When the reaction MoF6 → MoF5* + F* (with one of the surface's O pulled off it and onto the Mo in the product's settled form) on a-Ta2O5 with an OH site density of 4.7 sites/nm² (simulation cell cross-section 1.27 nm²) is calculated with rev-vdW-DF2//r²SCAN+rVV10 (remark: r2SCAN+rVV10 missed its lab check on barriers; one patch of a glass that a learned potential made; the slab has a lower form), the apparent barrier (transition state vs. separated reactants) is -0.72 eV.
When an interstitial tungsten atom (W_i) in diamond (C) (charge state q = 0) is calculated with r²SCAN + T-matrix (remark: not checked against measurements), the resonance frequency for phonon scattering is 5.3 THz.
We ran DFT (PBEsol) on wz-AlN with a cation-site In concentration of 33.3% (biaxially strained (-2%) (0001) film, single Al32In16N48 SQS, coherent polarization reversal through the layered hexagonal phase) (remark: not checked against measurements) and found that its activation barrier for ferroelectric switching is 624.1 meV per formula unit, its energy difference between the reversed and initial states at fixed dopant positions is -0.2 meV per formula unit and its Ps = ΔP/2 along the c axis is 134.9 μC/cm².
When interstitial C in bixbyite In2O3 (Ia-3) is calculated with DFT (r2SCAN), the QTAIM charge of the C atom with the defect in the +4 charge state is 2.30 e and the QTAIM charge of the C atom with the defect in the +2 charge state is 1.23 e.